crystal  case  theory  remark  result
Cu(111) with 4.6 Br per nm² on its terrace  etch step *CuBr + *Br → CuBr2(g) (the Cu is an adatom, and takes Br from the terrace), 0.88 nm² cell  rev-vdW-DF2//r²SCAN+rVV10  not checked against measurements; the saddle may be that of another motion  reaction barrier 0.09 eV; transition-state energy relative to the adsorbed products 0.46 eV
H-Si(100) surface (2×1, 1 H on each dimer atom)  etch step (*Si)2(*SiH)Si(OH) + HF(g) → (*Si)(*SiH)SiF(OH) + *SiH (HF breaking the Si-Si back bond), periodic slab with a lateral area of 1.18 nm²  rev-vdW-DF2//r²SCAN+rVV10  r2SCAN+rVV10 missed its lab check on barriers; a lower path may exist  activation barrier relative to the adsorbed reactants 1.69 eV; relative TS energy (separated reactants = 0) 1.18 eV; backward activation energy E$_a$,b 1.86 eV
methylated amorphous SiO2 (a model of SiOCH), with 2.8 Si-CH3 and 1.4 OH per nm²  reaction C10H23OSi* + H* → C10H24OSi at a full inhibitor layer of (dimethylamino)dimethyl(octyl)silane (bound by SiMe2(nOct)(NMe2) + H* → SiC10H23* + C2H7N; 0.7 per nm²), 1.45 nm² cell  optB88-vdW//r²SCAN+rVV10  r2SCAN+rVV10 missed its lab check on layers' densities and losses; crowded by its periodic images; from a constrained structure, not a true saddle; one patch of a glass that a learned potential made; the products lie above the transition state; the saddle may be that of another motion; the slab may have a lower form  energy barrier 5.36 eV
Cu$_2$O(100) with 5.6 bridging OH per 100 Å² (model for the native oxide on copper)  reaction O-H* + HfCp2Cl2 → O-Hf(C5H5)2Cl* + HCl (HfCp2Cl2 = dichlorobis(cyclopentadienyl)hafnium), lateral cell area: 1.43 nm²  optB88-vdW//r²SCAN+rVV10  r2SCAN+rVV10 missed its lab check on barriers  activation energy from the adsorbed state 0.62 eV; E$_{TS}$ − E(separated reactants) -0.57 eV
fluorinated (010)-oriented beta-phase Ga$_2$O$_3$, fluorine areal density 11.6×10¹⁴ cm⁻²  ligand transfer F* + SiCl4 → Cl* + SiFCl3, which hands Cl to a top Ga atom (originally bonded to 3 F and 2 O; already with 1 Cl in place of as many F), lateral cell area of 1.37 nm²  r²SCAN+rVV10  this method missed its lab check on barriers; a lower path may exist; the surface is metastable, as it has a lower form  activation barrier relative to the adsorbed state 1.39 eV; transition-state energy vs. reactants at infinite separation 0.70 eV; transition-state energy relative to the adsorbed products 1.89 eV; maximum energy climb along the path through desorption, from any state to a later one 1.39 eV
hydroxylated monoclinic HfO2(-111), with 2.3 terminal OH and 2.3 bridging OH per nm²  reaction O-H* + SiMe3(NMe2) → O-SiMe3* + HNMe2 (SiMe3(NMe2) = (dimethylamino)trimethylsilane), 1.31 nm² cell  ωB97M-V//r²SCAN+rVV10  r2SCAN+rVV10 missed its lab check on barriers; the adsorbed and transition states count from slightly different forms of the surface; the reference surface relaxed to a lower form  activation energy from the adsorbed state 0.84 eV
clean ruthenium (0001) surface  reaction Si(nPr)(OMe)3 → Si(nPr)(OMe)2* + OMe* (Si(nPr)(OMe)3 = trimethoxy(propyl)silane), lateral cell area: 1.01 nm²  rev-vdW-DF2//r²SCAN+rVV10  r2SCAN+rVV10 missed its lab check on barriers  activation energy from the adsorbed state 0.09 eV; E$_{TS}$ − E(separated reactants) -1.35 eV
H-precovered 4H-SiC(000$\bar{1}$) surface with bilayer steps, bare only where the reaction needs open sites  reaction SiHCl3(g) → SiCl3* + H* (dissociative adsorption; SiCl3 goes to the C atom and H to the Si atom) at an atom of a step's edge and a top atom bonded to it (bare Si and bare C), 2.62 nm² slab cell  ωB97M-V//r²SCAN+rVV10  r2SCAN+rVV10 missed its lab check on barriers  activation barrier relative to the adsorbed state 0.30 eV; saddle-point energy relative to the separated reactants -0.34 eV; ΔE‡_rev 3.08 eV; overall reaction barrier, maximum energy rise from any state to a subsequent state 0.30 eV
bare C54 TiSi$_2$(001) surface  reaction Hf(NMe2)4 → C8H23HfN4* + H* (by C-H scission; Hf(NMe2)4 = tetrakis(dimethylamido)hafnium), lateral cell area: 1.57 nm²  RPBE//r²SCAN+rVV10  r2SCAN+rVV10 missed its lab check on barriers; the slab has a lower form  activation energy from the adsorbed state 1.12 eV; E$_{TS}$ − E(separated reactants) 0.68 eV
AlN(0001) fully covered by NH$_2$ and NH$_3$ in a 3:1 ratio, one per top Al site  reaction N-H* + HfCpCl3 → N-HfCl3* + CpH (HfCpCl3 = trichloro(cyclopentadienyl)hafnium), lateral cell area: 1.00 nm²  optB88-vdW//r²SCAN+rVV10  r2SCAN+rVV10 missed its lab check on barriers; the polar slab has an unscreened field; the saddle may be that of another motion  activation energy from the adsorbed state 1.48 eV; E$_{TS}$ − E(separated reactants) 0.72 eV
hydroxylated alpha-Al$_2$O$_3$ (0001) surface with 15.3 bridging OH groups per square nanometre  reaction O-H* + W(NtBu)2(NMe2)2 → O-W(NtBu)2(NMe2)* + HNMe2 (first ligand exchange), 1.37 nm² slab cell  r²SCAN+rVV10  this method missed its lab check on barriers; a lower path may exist  activation barrier relative to the adsorbed state 0.75 eV; saddle-point energy relative to the separated reactants -0.25 eV
otherwise H-covered Si(001)-2×1  reaction SnH3* + H* → SnH2* + H2(g) (elimination from an adsorbed fragment; the group's H leaves with the other site's H) at neighbouring atoms of two dimers in one row (Ge-SnH3 and Ge-H), 2.36 nm² cell  HSE06-D3(BJ)//r²SCAN+rVV10  not checked against measurements; a spin crossing wasn't calculated  energy barrier 1.82 eV; overall barrier height, largest energy difference between any state and a later, higher one, counting desorption 1.82 eV